Computed values

* tetragonal ZnCdC₄N₄S₄ (No. 82): DFT (PBE) hole conductivity effective mass (directional harmonic mean) 4.445 mₑ
* orthorhombic ordered Mg₀.₂₅Cd₀.₇₅S (No. 38): DFT (PBEsol) hole conductivity effective mass (directional harmonic mean) 0.383 mₑ
* trigonal SnTlCsF₆ (No. 156): AM05 (remark: doubtful) hole conductivity effective mass (directional harmonic mean) 3.024 mₑ
* monoclinic GeSi₂O₆ (No. 5), -3% biaxial strain in the (001) plane: vdW-DF2 (remark: doubtful) hole conductivity effective mass (directional harmonic mean) 2.574 mₑ
* Cs2FBr (Fm-3m): DFT (PBEsol) hole conductivity effective mass (directional harmonic mean) 2.071 mₑ
* cubic TiPbO₃ (No. 221): DFT (PBE) hole conductivity effective mass (directional harmonic mean) 0.450 mₑ
* trigonal HfSeS (No. 156): DFT (PBE) hole conductivity effective mass (directional harmonic mean) 0.306 mₑ
* ordered Hf₀.₅Zr₀.₅Se₂, two-dimensional crystal, +1.2% uniaxial strain in its plane, at right angles to a shortest lattice vector: DFT (PBEsol) hole conductivity effective mass (directional harmonic mean) 0.162 mₑ, strain energy E_s 1.078 meV atom⁻¹, uniaxial membrane stress (negative in compression) 0.789 N/m
* ordered W₀.₅Mo₀.₅Se₂, two-dimensional crystal: DFT (PBE) hole conductivity effective mass (directional harmonic mean) 0.538 mₑ
* Ge3SSeTe (P3m1): GLLB-SC hole conductivity effective mass (directional harmonic mean) 0.309 mₑ
* Na2TaNbO6 (R3), +1% uniaxial strain along [0001], other dimensions held: DFT (PBE) (remark: doubtful) hole conductivity effective mass (directional harmonic mean) 3.085 mₑ
* trigonal ordered Sn₀.₂Si₀.₈C (No. 156): rev-vdW-DF2 hole conductivity effective mass (directional harmonic mean) 0.607 mₑ
* rhombohedral Ti₂AlCuO₆ (No. 146): DFT (PBE) (remark: doubtful) hole conductivity effective mass (directional harmonic mean) 4.862 mₑ
* zinc-blende AlP (F-43m), +3.6% uniaxial strain along [110]: DFT-LDA hole conductivity effective mass (directional harmonic mean) 0.341 mₑ, strain energy E_s 9.596 meV atom⁻¹, stress along the uniaxial loading direction (positive for tension) 4.240 GPa
* tetragonal AlLiO₂ (No. 99), on the lattice of LiGaO2: rev-vdW-DF2 (remark: doubtful) hole conductivity effective mass (directional harmonic mean) 1.144 mₑ
* WMo3Se5Te3 (P3m1): rev-vdW-DF2 hole conductivity effective mass (directional harmonic mean) 1.367 mₑ
* Li4TeSeO8 (Amm2), +3% biaxial strain in the (001) plane: DFT (PBEsol) (remark: doubtful) hole conductivity effective mass (directional harmonic mean) 3.046 mₑ
* WSSe, two-dimensional crystal, +4% uniaxial strain along a shortest lattice vector, other dimensions held: vdW-DF-C09 hole conductivity effective mass (directional harmonic mean) 2.025 mₑ, strain energy E_s 18.57 meV atom⁻¹, uniaxial membrane stress (negative in compression) 4.732 N/m
* monoclinic MgPbSe₂ (No. 8): rev-vdW-DF2 hole conductivity effective mass (directional harmonic mean) 0.175 mₑ
* monoclinic PtHfS₄ (No. 10): DFT-LDA hole conductivity effective mass (directional harmonic mean) 0.501 mₑ
* tetragonal Ti₂PbCaO₆ (No. 121): SCAN (remark: doubtful) hole conductivity effective mass (directional harmonic mean) 1.334 mₑ
* orthorhombic Ti₂N₂O (No. 36): DFT-LDA (remark: doubtful) hole conductivity effective mass (directional harmonic mean) 1.722 mₑ
* rhombohedral RbIF₂ (No. 166): DFT (PBE) hole conductivity effective mass (directional harmonic mean) 2.053 mₑ
* tetragonal PbHf₂SiO₈ (No. 119): mBJ (remark: doubtful) hole conductivity effective mass (directional harmonic mean) 1.691 mₑ
* cubic Hf₅SiN₈ (No. 216): r2SCAN+rVV10 hole conductivity effective mass (directional harmonic mean) 0.725 mₑ
* monoclinic ordered In₀.₂₅Al₀.₇₅As (No. 6), at 0.5 GPa: DFT (PBEsol) hole conductivity effective mass (directional harmonic mean) 0.215 mₑ
* monoclinic AlAuCl₄ (No. 12), at 2 GPa: GLLB-SC hole conductivity effective mass (directional harmonic mean) 2.436 mₑ
* B3NP2 (P3m1): DFT-LDA hole conductivity effective mass (directional harmonic mean) 0.364 mₑ
* ordered W₀.₅Mo₀.₅S₂, two-dimensional crystal, +1.5% uniaxial strain along a shortest lattice vector: GFN1-xTB (tight binding) hole conductivity effective mass (directional harmonic mean) 1.108 mₑ, strain energy E_s 1.976 meV atom⁻¹, uniaxial membrane stress (negative in compression) 1.358 N/m
* orthorhombic ordered AlSb₀.₂₅As₀.₇₅ (No. 38): DFT (PBE) hole conductivity effective mass (directional harmonic mean) 0.212 mₑ
* orthorhombic TiSiO₄ (No. 65), on the lattice of SnSiO4: r2SCAN meta-GGA hole conductivity effective mass (directional harmonic mean) 1.688 mₑ
* trigonal ordered Al₀.₅In₀.₅N (No. 156): rev-vdW-DF2 hole conductivity effective mass (directional harmonic mean) 0.761 mₑ